## LaRh2B2 [Fddd]
r²SCAN results
total magnetic moment per atom: 0.00 μB per atom

## BeTeO4 [I-4]
r²SCAN results
total magnetic moment per atom: 0.00 μB per atom

## TeO2 [P-421m]
HSE06+D3 results
total magnetic moment per atom: 0.00 μB per atom

## MoAlGe2 [P42nm]
r²SCAN results
total magnetic moment per atom: 0.00 μB per atom

## Sc4Mo5C9 [C2/m]
r²SCAN results
total magnetic moment per atom: 0.00 μB per atom

## MoReB [Fmmm]
r²SCAN results
total magnetic moment per atom: 0.00 μB per atom

## SrV2O4 [C2221]
r²SCAN+U results
total magnetic moment per atom: 0.00 μB per atom

## LiAgSe2 [P21/c]
r²SCAN+rVV10 results
total magnetic moment per atom: 0.00 μB per atom

## Be2C [Fm-3m]
r²SCAN+rVV10 results
total magnetic moment per atom: 0.00 μB per atom

## PtBe4Al [P-6m2]
r²SCAN results
total magnetic moment per atom: 0.00 μB per atom

## Li2ZnZrSb8O16 [C222]
r²SCAN+rVV10 results
total magnetic moment per atom: 0.00 μB per atom

## Y3C2 [P-3m1]
r²SCAN+D4 results
total magnetic moment per atom: 0.00 μB per atom

## MoC2 [P63/mmc]
r²SCAN+D4 results
total magnetic moment per atom: 0.00 μB per atom

## Pt2B [P42/mnm]
HSE06 results
total magnetic moment per atom: 0.00 μB per atom

## WRuGe [F-43m]
HSE06 results
total magnetic moment per atom: 0.00 μB per atom

## GaIrSe3 [Pnma]
r²SCAN+rVV10 results
total magnetic moment per atom: 0.00 μB per atom